Computed values

Q: What does GGA-PBE give for a (001) film of Sc2InN3 (about 10 Å thick ({110} on the underlying cubic axes), with Al for the outermost Sc)?
A: The CBM depth below vacuum is 4.8 eV.